[r²SCAN+SOC] Rh3 Si1 Y2(10-10) surface (space group P63/mmc), t_film = 4.7 Å (remark: doubtful: it includes the strain energy of another functional's geometry): surface energy σ = 1.7 J/m^2
[r2SCAN] Ag1 Br4 H2 Rb1 (space group I222), S substituting for Br (S_Br), 1/16 substitution: average distance from the impurity site to its closest neighbour = 1.356 Å, relative change in volume per atom = -0.549 %
[mTASK] Al3 Fe2 Si1 (space group Fd-3m), Sn substituting for Fe (Sn_Fe), 1/8 substitution: DOS near E_F (about ±0.4 eV) = 0.414 states/eV per atom
[r2SCAN] Sb6 Sc5 Zr1 (space group C2/m), neutral Sc vacancy defect (Vac_Sc) (site 3 of 3), supercell size: 48 atoms: DOS near E_F (about ±0.4 eV) = 0.223 states/eV per atom
[r2SCAN] Ti4CrWGa4 (space group P4/m): DOS near E_F (about ±0.4 eV) = 0.572 states/eV per atom, degree of spin polarisation around E_F = -16.48 %, largest atomic spin magnetic moment = 3.512 μB, excess enthalpy over a mechanical mixture of P4/mbm Ti2CrGa2 and P4/mbm Ti2WGa2 = -30.80 meV per atom
[WC] Ca1 Ge2 Mg1 Ni1 (space group I-4m2), Zr substituting for Ca (Zr_Ca), 1/5 substitution: DOS near E_F (about ±0.4 eV) = 0.356 states/eV per atom
[SevenNet-0 (machine-learned potential)] Y2RuNi3Ga4 (space group P-4m2), neutral Ni vacancy (4-fold site), 30-atom cell, from the pure elements: ΔE_f = 1.1 eV
[r2SCAN] Mo3Se4 (space group R-3), Ti substituting for Mo, 1 in 12: ΔE_sub = -1.5 eV
[r²SCAN+D4] CaMg3 (space group P63/mmc), (10-11) surface, 11.8 Å film (remark: doubtful: it includes the strain energy of another functional's geometry): surface energy σ = 0.7 J/m^2
[r2SCAN] ScHfIrPd (space group F-43m): average volume per atom = 17 Å³ per atom
[PBEsol] Ga5PAs3Sb (space group Cm), (010) surface, 8.1 Å film: electron affinity = 4.1 eV
[r2SCAN] Al1 La1 O6 W1 (space group P312): computed direct gap E_g,dir = 3.539 eV